## bare w-ZnO(10-10), surface O atom (bonded to 2 Zn, and to Si of the adsorbate; 0.2 Å above the adsorbate-free surface's top heavy atom) beside the adsorbed product of the step Si2Cl6 → SiCl3* + SiCl3* (SiCl3 = trichlorosilyl), adsorbate coverage of 0.75 per nm²
r²SCAN+rVV10 results
remark: the product may have lower forms
bond length O-Zn: 2.03 Å
bond length O-Si (to the adsorbate): 1.59 Å